CaLaNi$_4$Ge$_2$ (P-6m2, no. 187), neutral native La interstitial, 32-atom cell
functional: r2SCAN
DOS within ~0.4 eV of E$_F$: 0.659 states/eV per atom

HoAu$_2$ (0 0 1) surface (I4/mmm, no. 139), 9.0 Å film
functional: HSE06
spin polarization P close to the Fermi level: 1.92 %
largest on-site spin moment: 4.073 μ_B

HfSnO$_4$ (0 1 0) surface (P2/c, no. 13), 11.5 Å film
functional: r²SCAN+D3(BJ)
calculated minimum direct band gap: 3.426 eV

Al$_5$Se$_8$ (0 0 1) surface (F-43m, no. 216), 10.4 Å film
functional: TM
remark: doubtful: it includes the strain energy of another functional's geometry
E$_{surf}$: 0.23 J m⁻²

Hf$_4$GePN$_2$ (11-20) surface (P-6m2, no. 187), 6.6 Å film
functional: HSE06
remark: doubtful: it includes the strain energy of another functional's geometry
E$_{surf}$: 1.89 J m⁻²

MgCuPI (Pmm2, no. 25), Te substituting for P, 25% Te
functional: r2SCAN
DOS within ~0.4 eV of E$_F$: 0.334 states/eV per atom

LaCu$_3$Ge$_2$ (P6$_3$/mmc, no. 194), Ga substituting for Ge, 1 in 12
functional: PBEsol
DOS within ~0.4 eV of E$_F$: 0.405 states/eV per atom

double perovskite Sr$_2$CoNbO$_6$ (Fm-3m, no. 225), neutral Sr-site vacancy, 40-atom cell
functional: r2SCAN
largest on-site spin moment: 3.182 μ_B

Yb4Rh7Sb6 (Im-3m), Pb substituting for Sb, 1 in 24
functional: r²SCAN+rVV10
DOS within ~0.4 eV of E$_F$: 3.638 states/eV per atom

SnSb$_3$ (R-3m, no. 166)
functional: r2SCAN
unit-cell parameter a: 8.603 Å
length of lattice vector c: 11.60 Å

Cu$_2$SiSe$_4$ (1 0 1) surface (I-42m, no. 121), 9.5 Å film
functional: vdW-DF3-opt1
DOS within ~0.2 eV of E$_F$: 0.746 states/eV per atom

potassium monophosphide (1 0 0) surface (P2$_1$2$_1$2$_1$, no. 19), 15.0 Å film
functional: MS-PBEl
E$_{vac}$ − E$_{VBM}$: 2.29 eV